Simulation summary

1. TbCs$_{3}$F$_{6}$ (Fm-3m, #225): hybrid DFT (HSE06) (remark: 4f levels left out) calculated VBM–CBM gap 7.67 eV
2. SO2Cl2 (Fdd2): hybrid DFT (HSE06) calculated VBM–CBM gap 5.52 eV
3. WAmO$_{4}$ (C2/c, #15): hybrid DFT (HSE06) calculated VBM–CBM gap 0.86 eV
4. KFrAt$_{2}$ (R-3m, #166): hybrid DFT (HSE06) calculated VBM–CBM gap 3.76 eV